First-principles data

DFT (r2SCAN) run on orthorhombic BiTaO4 in Pnna finished: static permittivity = 57; vs observed: BiTaO4 (phase not stated): static permittivity 43.5 (ceramic, at microwave frequency)
PBEsol+U run on triclinic Sr4Hf3IrO12 in P-1 finished: static permittivity = 29
r2SCAN and r2SCAN+rVV10 run on monoclinic As2Se3 in C2/m finished: static permittivity = 62; vs observed: As2Se3 (amorphous): static permittivity 8.87 (298 K, at wavelength 10^8 um (about 3 MHz))
DFT (r2SCAN) run on monoclinic ordered Ba0.5Sr0.5CO3 in C2/c finished: static permittivity = 7
r2SCAN and r2SCAN+rVV10 run on orthorhombic BaZnCl4 in Pnna finished: static permittivity = 7
DFT (r2SCAN) run on triclinic CaB4O6F2 in P-1 finished: static permittivity = 5
r2SCAN and r2SCAN+rVV10 run on trigonal Bi2Sn2Se5 in P-3m1 finished: static permittivity = 165
DFT (r2SCAN) run on monoclinic YCuMgSe3 in P2_1/m finished: static permittivity = 18
DFT (r2SCAN) run on triclinic ZnAuF5 in P-1 finished: static permittivity = 6
r2SCAN+U and HSE06 run on spinel CoRh2O4 finished: static permittivity = 10
r2SCAN and r2SCAN+rVV10 run on orthorhombic CaLaCuSe3 in Cmcm finished: static permittivity = 15
DFT (r2SCAN) run on half-Heusler TiPdSn finished: static permittivity = 27
r2SCAN+U+rVV10 and HSE06 run on MnBr2 in P-3m1 finished: static permittivity = 7
r2SCAN+U and HSE06 run on monoclinic NbV3O8 in Cm finished: static permittivity = 16
PBEsol+U run on tetragonal BaMn2P2 in I4/mmm finished: static permittivity = 25
r2SCAN and r2SCAN+rVV10 run on H14SiC4N2F6 in P-1 finished: static permittivity = 4
DFT (r2SCAN) run on melilite-type Er2Be2GeO7 finished: static permittivity = 12
r2SCAN and r2SCAN+rVV10 run on orthorhombic BaCu2Te2 in Pnma finished: static permittivity = 16
r2SCAN and r2SCAN+rVV10 run on tetragonal MgGaAlSe4 in I-4 finished: static permittivity = 8
DFT (r2SCAN) run on orthorhombic Hg2PO3F in Ibam finished: static permittivity = 9
r2SCAN+U+rVV10 and HSE06 run on trigonal Na3MoCl6 in P-31c finished: static permittivity = 5
DFT (r2SCAN) run on tetragonal Ca2GeB2O7 in P-42_1m finished: static permittivity = 10
r2SCAN+rVV10 and HSE06 run on monoclinic C12H8MnN4S2 in C2/c finished: static permittivity = 5
DFT (r2SCAN) run on orthorhombic Ga2O3 in Pbcn finished: static permittivity = 16; vs observed: Ga2O3 (C2/m): static permittivity 10 (approximate)